Calculated properties

Ac4GaN5 (Cmc21) by HSE06 hybrid DFT -> calculated smallest direct gap 1.59 eV, calculated SOC-corrected band gap 1.47 eV
In4O4Ti (101) (I-4) by r2SCAN+rVV10 -> surface energy σ 0.3 J/m^2
BiNbO4 (Pnna) by DFT (PBEsol) -> heat of formation -2.2 eV/atom
N6NaTi3W2 (0001) (R-3m), slab: large by RPBE -> RPBE adsorption energy of H -0.88 eV, RPBE adsorption energy of OH -1.45 eV, DFT-RPBE adsorption energy of atomic hydrogen minus that of OH 0.57 eV
Ga4GeSb2Se (I-42m) by r2SCAN+rVV10 -> ρ 5.39 g/cm^3, E_compound − E_competing phases 27 meV per atom, atomization energy per atom 3.31 eV/atom
hafnium nickel stannide (HfNiSn) (P42/mmc) by r2SCAN meta-GGA -> heat of formation -0.5 eV/atom
Mo7O24WY8 (P1), gap: HSE06, wavelength: 589, thickness: 500 by r2SCAN+U -> calculated Kane energy EP of the lowest direct interband transition 0.12 eV
O7SnZr3 (Pmmn) by r2SCAN meta-GGA -> r2SCAN high-frequency relative permittivity 5.77